Task: estimate the vdW-DF-C09 result for the (001) surface of Pt2Ni [I41/amd] (5.7 Å film).
Answer: magnetization M 0.6 μB per atom